First-principles data

L10 NiFe (space group P4/mmm, tetragonal) by PET-OMat-S (machine-learned potential) => bulk modulus B_0 172 GPa
ScAuGe (space group F-43m, cubic) by PET-MAD-S 1.6 (machine-learned potential) => bulk modulus B_0 100 GPa